DFT results

At the r2SCAN level, Ni4Ga3Al (space group R3) shows an average Bader volume of Ni of 13.6 Å3, an average Bader volume of Ga of 12.3 Å3 and an average Bader volume of Al of 6.0 Å3. According to r2SCAN, KYbO2 (space group P63/mmc) has an in-plane electron effective mass m*ab of 11 m_0 and an effective electron mass in the c direction of 47 m_0.